DFT results

Task: estimate the r2SCAN+rVV10//rev-vdW-DF2 result for dissociation of adsorbed HF into F* and H* on Mo(110) at a F precoverage of 10.7 nm⁻² (surface cell area 1.12 nm²) (remark: the same calculation in rev-vdW-DF2 missed its lab check on clean surfaces' barriers; an adsorbed state may be short-lived; the layer has a lower arrangement that the search missed; the layer rearranges into a higher form than its reference, and a lower one may exist).
Answer: intrinsic activation energy of the surface step, from the adsorbed reactant 0.48 eV

Task: estimate the DFT-PBEsol result for a random distribution of Pt on the Ni sublattice of orthorhombic NiSi [Pnma] (c = 12.0/100 per lattice site, or 24% relative to Ni sites only).
Answer: minimum Pt–Pt nearest-neighbor distance 2.73 angstrom, shortest Pt–Ni distance 2.63 angstrom, shortest Pt–Si distance 2.32 angstrom, minimum Ni–Ni nearest-neighbor distance 2.62 angstrom, shortest Ni–Si distance 2.21 angstrom and minimum Si–Si nearest-neighbor distance 2.52 angstrom

Q: What does HSE06 ΔSCF on r2SCAN+rVV10 geometries give for a C atom (in C7H14HfN3; bonded to 3 H and N; one of 2 alike) of the adsorbed product of the step N-Hf(C5H5)(NMe2)2* + N2H4 → N-Hf(C5H5)(NMe2)(NHNH2)* + HNMe2 (earlier: HfCp(NMe2)3 binds at N-H and loses NMe2 as HNMe2) on β-Si$_{3}$N$_{4}$(0001) slab terminated by 6.0 NH$_{2}$ and 6.0 NH per square nanometer of surface (surface concentration Γ = 0.67 nm⁻²) (remark: its lab check passed, but had no case like this; the product may have lower forms)?
A: The C 1s core-electron binding energy (CEBE) from the adsorbate-free substrate's vacuum level on a scale anchored to one measured line is 289.63 eV.

Task: estimate the RPBE at r2SCAN's lattice result for interstitial H in hexagonal La2O3 [P-3m1] (charge +1, Cs symmetry, local vibrational mode: the highest of 3, mainly a stretch of O-H) (remark: the structure may be metastable in r2SCAN; rough, as the stretch pulls hard on its neighbours).
Answer: harmonic wavenumber 3375 cm^-1

Q: What does r2SCAN molecular dynamics give for a recoiling Si atom in Si [Fd-3m] (bonded to 4 Si, 144-atom cell at 0 K, kicked about 3° off [210], 38° from pointing at a bonded neighbour, on a line that passes 1.4 Å from the Si atom 3.6 Å ahead, one trajectory after a recoil of 17.2 eV)?
A: The potential energy increase ΔU with respect to the ideal lattice after 37.73 fs is 11.49 eV, the potential energy increase ΔU with respect to the ideal lattice after 56.33 fs is 11.98 eV and the potential energy increase ΔU with respect to the ideal lattice after 85.44 fs is 14.77 eV.

Q: What does rev-vdW-DF2 give for hafnium replacing one host atom in the outermost plane of the tungsten (100) surface?
A: The height of Hf relative to the top atomic plane of the clean surface is 0.30 angstrom, the off-site displacement of Hf is 0.37 angstrom, the distance between Hf and the closest W atom is 2.82 angstrom, the net Bader charge of Hf is 0.99 e and the max. host atom displacement is 0.09 angstrom.

Q: What does hybrid DFT (HSE06) give for B2 ScZn (r2SCAN-optimized geometry)?
A: The mean Fermi velocity v$_{F}$ is 6.33 ×10⁵ m/s.

Q: What does PBEsol on r2SCAN+rVV10 geometries give for an Sc_Al + O_N complex at the (21$\bar{3}$0)-plane 180° domain wall in wurtzite AlN (array of kinks spaced 2.5 cells apart on an IDB*, wall moves as the kinks move, defect of charge +1 with its members at (0.333, 0.667, 0) and (0.667, 0.333, 0) of the non-polar parent cell, wall area 82 Å²/defect) (remark: not checked against measurements; uncorrected for its images' field, which can attract the wall)?
A: The energy barrier for the domain wall to step through the defect in the easier direction is 0.363 eV, the activation energy for the domain wall to step through the defect (harder direction) is 0.364 eV, the largest overall uphill energy for the domain wall to get past the defect, easier of the two directions is 1.212 eV and the ΔE$_{barrier}$ for the DW to pass the defect, overall, harder direction is 1.222 eV.

Q: What does DFT (r2SCAN) give for substitutional Ni on the Nb site in amorphous Ni$_{60}$Nb$_{40}$ (average over sites) (remark: not checked against measurements; a learned potential made the glass; only 2 sites gave a value)?
A: The E$_{f}$ of the substitutional defect relative to bulk Ni and bulk Nb is 0.50 eV.

Q: What does DFT (r2SCAN) give for an O atom (bonded to 3 In and 1 Zn at 2.08 to 2.24 Å) in glassy InGaZnO$_{4}$ (undefected host, quenched structure no. 1) (remark: such values missed their lab check; a learned potential made the glass)?
A: The ¹⁷O quadrupolar coupling constant C_Q is -1.92 MHz and the asymmetry parameter η of the electric field gradient tensor is 0.56.

Task: estimate the transition-state theory on r2SCAN+rVV10 result for the reaction [C4H4N]* + Ru(tmm)(CO)3 → [C4H4N]Ru(tmm)(CO)2* + CO (Ru(tmm)(CO)3 = tricarbonyl(trimethylenemethane)ruthenium) at a full inhibitor layer of pyrrole (bound by pyrrole → C4H4N* + ½ H2; 3.9 per nm²), less one molecule per cell, on clean (100) surface of TiN (lateral cell area 1.78 nm², under 10 Pa of gas) (remark: not checked against measurements; an unconfirmed saddle; with estimated vibrations).
Answer: log10 of net reaction events per site per second at 150 °C, disregarding competing reactions -7.4, log10 of net reaction events per site per second at 250 °C, disregarding competing reactions -5.5 and log10 of net reaction events per site per second at 350 °C, disregarding competing reactions -4.7

Q: What does DFT (r2SCAN) give for nitrogen-doped 4H-SiC (P6_3mc) containing 1.3×10²¹ cm⁻³ of substitutional N_Si (2.78% of that sublattice) (ordered array of neutral impurities on quasi-cubic (k) sites, 4 nearest-neighbor C, pure host's r2SCAN lattice, local symmetry C$_{1h}$, spin-orbit coupling neglected) (remark: not checked against measurements; another form is close in energy, and other methods may prefer it)?
A: The relative conduction band velocity at E$_{F}$ assuming one electron per dopant (doped over undoped, with the dopant-array band-folding correction) is 0.85, the unfolded conduction-band spectral weight at the Fermi level expected for one electron per dopant is 71 %, the projection of the conduction band onto N atoms at the Fermi energy for one electron per dopant atom is 6.5 % and the CB weight on replaced host atom (undoped, at E$_{F}$ for n = N$_{dopant}$) is 1.9 %.

Task: estimate the r2SCAN+rVV10 result for the ligand transfer F* + Si(CH3)3(NMe2) → NMe2* + SiF(CH3)3, which hands NMe2 to a top Hf atom (originally bonded to 5 F and 1 O) on amorphous HfO$_{2}$ surface with an F coverage of 6.7 nm⁻² (1.19 nm² surface cell) (remark: one patch of a glass that a learned potential made; the product has a lower form; the surface is metastable, as it has a lower form).
Answer: ZPE(separated products) − ZPE(separated reactants) 0.00 eV

Task: estimate the LAK on r2SCAN geometries result for an O atom (neighbours Ga at 1.86 Å (which has 4 O), Ga at 1.88 Å (3 O), Zn at 1.96 Å (4 O); 3.07 Å from the defect) at an O vacancy (charge +1; the missing O was bonded to 2 Ga and 1 Zn; nearest metals Ga at 1.8 Å, Zn at 2.5 Å, Ga at 2.7 Å, Zn at 3.6 Å and Ga at 3.7 Å) in amorphous GaZnO_x (Ga/Zn = 1/1) (remark: a learned potential made the glass; this form is never the stable one in HSE06).
Answer: spin-up minus spin-down s-electron count in the atomic PAW sphere 0.008 electrons and l = 1 projected spin population in the atom's PAW augmentation sphere 0.059 electrons

Q: What does transition-state theory on optB88-vdW//r2SCAN+rVV10 (no better than guessing on published processes) give for the initial uptake of (1-ethyl-1,4-cyclohexadiene)(ethylbenzene)ruthenium after the inhibitor acetylacetone (enol) (100 Pa; a layer with a one-molecule gap in each cell wherever it stays) on clean Ru(0001) vs. amorphous SiO$_{2}$ with 4.1 OH/nm² (gas-phase precursor at a pressure of 10 Pa) (remark: r2SCAN+rVV10 missed its lab check on sticking probabilities; first steps on ideal surfaces, not a film's selectivity; one patch of a glass that a learned potential made; the limits are for a further step that takes 1 s or no time; the reference surface relaxed to a lower form; the slab has a lower form; this approach missed its lab check on selectivity; uptake on Ru(0001) is rough; uptake on SiO2 is rough)?
A: The lower bound on the base-10 logarithm of the uptake rate on Ru(0001) relative to SiO$_{2}$ at 250 °C is -13.4, the lower bound on the base-10 logarithm of the uptake rate on Ru(0001) relative to SiO$_{2}$ at 350 °C is -11.8, the upper estimate of log10 of the uptake rate on Ru(0001) relative to SiO$_{2}$ at 250 °C is -8.8 and the upper estimate of log10 of the uptake rate on Ru(0001) relative to SiO$_{2}$ at 350 °C is -6.0.

Q: What does optB88-vdW//r2SCAN+rVV10 give for an inhibitor layer of diethyl sulfide (bound by Et2S → C4H9S* + ½ H2) on bare Cu(111) surface (1.48 nm² supercell) (remark: r2SCAN+rVV10 missed its lab check on layers' densities and losses; the full layer is unfavourable at 200 °C and 100 Pa)?
A: The stepwise reaction energy per added molecule for a coverage increase from 2 to 2.7 molecules/nm² is -0.05 eV and the stepwise reaction energy per added molecule for a coverage increase from 2.7 to 3.4 molecules/nm² is 0.52 eV.

Task: estimate the transition-state theory on ωB97M-V//PBE0-D3(BJ) result for the gas-phase reaction Zn(iBu)Cl → ZnHCl + Me2C=CH2 (remark: not checked against measurements).
Answer: log10 k$_{uni}$ (s⁻¹) in the high-pressure limit at 200 °C -9.0, log10 k$_{uni}$ (s⁻¹) in the high-pressure limit at 300 °C -5.1 and log10 k$_{uni}$ (s⁻¹) in the high-pressure limit at 400 °C -2.3

Q: What does LAK on r2SCAN geometries give for a Zn atom (neighbours O at 1.91, 1.94 and 1.96 Å; nearest metal Zn at 2.82 Å; 1.89 Å from the defect) at an O vacancy (charge +1; the missing O was bonded to 2 In and 2 Zn; nearest metals Zn at 1.8 Å, Zn at 1.9 Å, In at 2.2 Å, In at 2.6 Å and Ga at 3.3 Å) in a-In–Ga–Zn–O with cation ratio In:Ga:Zn = 2:1:2 (remark: not checked against measurements; a learned potential made the glass; it may ionize in a larger cell; the isotropic part lacks core polarization; this form is never the stable one in HSE06)?
A: The Fermi contact term a$_{iso}$ for ⁶⁷Zn is 153 MHz, the smallest-magnitude principal value of the ⁶⁷Zn hyperfine tensor is 142 MHz, the principal ⁶⁷Zn HFCC (middle in magnitude) is 147 MHz and the principal ⁶⁷Zn hyperfine coupling constant of largest magnitude is 169 MHz.

Q: What does ωB97M-V//ωB97X-D3(BJ) give for the gas-phase ion-pair formation e⁻ + SnH(OMe)2 → Sn(OMe)2⁺ (rearranged) + H⁻ + e⁻ (remark: not checked against measurements)?
A: The 0 K thermochemical limit for the reaction is 8.50 eV.

Q: What does DFT (r2SCAN) give for N on O's site in MgO [Fm-3m] (charge +1, 2 unpaired electrons)?
A: The N displacement from the ideal lattice site is 0.00 angstrom.

Q: What does optB88-vdW//rev-vdW-DF2 give for SiH$_{2}$F* → SiHF* + H* on the Si-terminated tetragonal MoSi$_{2}$(112) surface (remark: the same calculation in rev-vdW-DF2 missed its lab check; the path may rise further; only an estimate, as no saddle converged)?
A: The intrinsic activation energy of the surface step, from the adsorbed reactant is 0.60 eV.

Q: What does ωB97M-V//PBE0-D3(BJ) give for the gas-phase reaction SbMe2(OSiMe3) → SbMe2 + OSiMe3 (remark: not checked against measurements)?
A: The bond dissociation energy at 298 K (as an enthalpy) is 360.8 kJ/mol, the reaction Gibbs energy, Δ$_{r}$G, at T = 298 K and p = 1 bar is 308 kJ/mol, the reaction Gibbs energy, Δ$_{r}$G, at T = 500 K and p = 1 bar is 270 kJ/mol and the reaction Gibbs energy, Δ$_{r}$G, at T = 700 K and p = 1 bar is 233 kJ/mol.

Task: estimate the PBEsol on HSE06 geometries result for Na on In's site in bixbyite In2O3 [Ia-3] (charge -1, spin 1/2, on the In site with 6 O at a mean 2.18 Å, about C1 symmetry, nucleus: In with 6 O at 2.13 to 2.25 Å, 2.22 Å from the atom with the most spin) (remark: this charge is never the stable one).
Answer: ¹¹⁵In nuclear quadrupole coupling constant 151 MHz and site spin magnetisation (Voronoi-cell integration) -0.005 electrons

Task: estimate the ωB97X-D3(BJ) result for gaseous RhCp(CO)2⁻ (doublet, anion of: dicarbonyl(cyclopentadienyl)rhodium).
Answer: zero-point energy 2.623 eV